Calculations on gaseous P(CF3)2 (name: bis(trifluoromethyl)phosphorus) with ωB97M-V//ωB97X-D3(BJ) yield a phosphorus 3p content of the orbital containing the added electron in the relaxed negative ion of 86 %, a fluorine 2p content of the orbital containing the added electron in the relaxed negative ion of 6 %, a carbon 2p content of the orbital containing the added electron in the relaxed negative ion of 6 % and a r_rms of the extra electron's orbital in the relaxed anion of 1.6 Å.
Calculations on gaseous Pd(PF3)3 (name: tris(trifluorophosphine)palladium) with ωB97M-V//ωB97X-D3(BJ) yield a phosphorus 3p content of the orbital containing the added electron in the relaxed negative ion of 62 %, a fluorine 2p content of the orbital containing the added electron in the relaxed negative ion of 10 %, a residual weight of the relaxed anion's extra-electron orbital after projecting out the occupied free-atom shells of 24 % and a r_rms of the extra electron's orbital in the relaxed anion of 2.4 Å.
Calculations on gaseous PH(NH2) (name: amidohydridophosphorus) with ωB97M-V//ωB97X-D3(BJ) yield a phosphorus 3p content of the orbital containing the added electron in the relaxed negative ion of 96 % and a r_rms of the extra electron's orbital in the relaxed anion of 1.7 Å.
With ωB97M-V//ωB97X-D3(BJ), we obtain for gaseous Ni(PF3)4 (name: tetrakis(trifluorophosphine)nickel) a phosphorus 3p content of the orbital containing the added electron in the relaxed negative ion of 62 %, a fluorine 2p content of the orbital containing the added electron in the relaxed negative ion of 22 %, a phosphorus 3s content of the orbital containing the added electron in the relaxed negative ion of 6 %, a residual weight of the relaxed anion's extra-electron orbital after projecting out the occupied free-atom shells of 6 % and a r_rms of the extra electron's orbital in the relaxed anion of 1.9 Å.